Simulation summary

Crystal & Space group & System & Functional & Remark & Surface formation energy [J m⁻²] \\
\hline
Sc₂WO₆(100) slab & P4₂/mnm, tetragonal & - & r2SCAN meta-GGA & - & 1.1 \\
CuInSnS₄ thiospinel(110) slab & Imma, orthorhombic & - & r²SCAN+rVV10 & may be polar & 0.7 \\
Ca₂Ga₂O₅(211) slab & Ima2, orthorhombic & - & r2SCAN meta-GGA & - & 1.4 \\
Li₂CuO₂(103) slab & Immm, orthorhombic & - & r2SCAN meta-GGA & - & 0.8 \\
Tb₃Si₂S₈I(20-1) slab & C2/c, monoclinic & - & r2SCAN meta-GGA & - & 0.3 \\
Y₃InN(100) slab & Pm-3m, cubic & - & r²SCAN+rVV10 & - & 1.3 \\
Nb₄SiTe₄(110) slab & Pbam, orthorhombic & - & r²SCAN+rVV10 & - & 0.2 \\
TmLuOs & Pnma & (011) surface & r2SCAN meta-GGA & - & 1.4 \\